Computed values

DFT-r2SCAN run on Ti2WZn (P4/mmm) finished: nearest-neighbour Ti–W distance = 2.72 Å, nearest-neighbour Ti–Zn distance = 2.72 Å
r2SCAN+U run on H4NO7P2V (P2_1/c) finished: nearest-neighbour N–H distance = 1.02 Å, nearest-neighbour P–O distance = 1.50 Å, nearest-neighbour V–O distance = 1.95 Å
r2SCAN+U run on CrH6O6Rb3 (R-3c) finished: nearest-neighbour O–H distance = 0.96 Å, nearest-neighbour Cr–O distance = 2.02 Å, nearest-neighbour Rb–O distance = 2.85 Å
DFT-r2SCAN run on Ge2MgNi2 (I4/mmm) finished: nearest-neighbour Ni–Ge distance = 2.32 Å, nearest-neighbour Mg–Ge distance = 3.02 Å